HSE06+SOC run on B for Si in plane 2 (site 4, with 1 Ti and 4 Si as neighbours) at a contact of amorphous Ti0.50Si0.50 on Si, sample 15 finished: E_seg (bulk → site) = -0.534 eV, ΔSBH for electrons = 0.249 eV
PET-MAD (a learned potential, unrelaxed) run on S for Si in the film (site 4, with 6 Ti, 2 Ge and 2 Si as neighbours) at a contact of amorphous Ti0.62(Si,Ge)0.38 on Si0.5Ge0.5, sample 4 finished: E_seg (bulk → site) = -1.29 eV
r2SCAN (VASP, relaxed, spin orbit: False) run on silicon contacted by amorphous Ti0.50Si0.50 (sample 17) with In in place of Si at site 2 of plane 3 (4 neighboring Si atoms) finished: E_seg (bulk → site) = -1.51 eV, ΔSBH for electrons = 0.216 eV, volume increase due to the dopant = 0.708 Å^3
r2SCAN (VASP, relaxed) run on Ga for Si in plane 1 (site 1, with 3 Ge and 1 Si as neighbours) at a contact of amorphous Ti0.50(Si,Ge)0.50 on Si0.5Ge0.5, wide sample 10 finished: E_seg (bulk → site) = -0.397 eV, ΔSBH for electrons = 0.0981 eV, volume increase due to the dopant = -0.273 Å^3
HSE06+SOC run on Sn for Si in the film (site 1, with 4 Si as neighbours) at a contact of amorphous Ti0.33Si0.67 on Si, sample 3 finished: E_seg (bulk → site) = -0.265 eV, ΔSBH for electrons = 0.0425 eV
PET-MAD (a learned potential, unrelaxed) run on Sb_Si defect coordinated to 2 Ti and 3 Si at site 1 in plane 1 of Si/a-Ti0.33Si0.67 junction sample 1 finished: E_seg (bulk → site) = -0.123 eV
HSE06 (our DFT code, unrelaxed) run on B for Si in plane 5 (site 1, with 1 Ge and 3 Si as neighbours) at a contact of amorphous Ti0.33(Si,Ge)0.67 on Si0.5Ge0.5, sample 4 finished: E_seg (bulk → site) = -0.45 eV, ΔSBH for electrons = 1.17 eV
r2SCAN (VASP, relaxed) run on Sb_Si at the a-Ti0.50(Si,Ge)0.50/Si0.5Ge0.5 contact (sample 16, plane 3, site 1, neighbours: 2 Ge, 2 Si) finished: E_seg (bulk → site) = -1.08 eV, ΔSBH for electrons = -0.428 eV, volume increase due to the dopant = 7.75 Å^3
PET-MAD (a learned potential, unrelaxed) run on selenium incorporated in the film on the silicon site surrounded by 8 titanium and 1 silicon atoms (site 11) in sample 25 of silicon contacted with amorphous Ti0.50Si0.50 finished: E_seg (bulk → site) = -1.36 eV
HSE06+SOC run on P_Si defect coordinated to 1 Ti and 4 Si at site 2 in plane 2 of Si/a-Ti0.50Si0.50 junction sample 7 finished: E_seg (bulk → site) = -0.814 eV, ΔSBH for electrons = -0.160 eV
PET-MAD (a learned potential, unrelaxed) run on substitutional Se on the Si site (site 1, 4 Ti and 3 Ge neighbors) in the amorphous Ti0.62(Si,Ge)0.38 contact film on Si0.5Ge0.5 (sample 3) finished: E_seg (bulk → site) = -1.69 eV
PET-MAD (a learned potential, unrelaxed) run on As_Si at the a-Ti0.33(Si,Ge)0.67/Si0.5Ge0.5 contact (sample 4, plane 4, site 1, neighbours: 1 Ge, 3 Si) finished: E_seg (bulk → site) = 0.0315 eV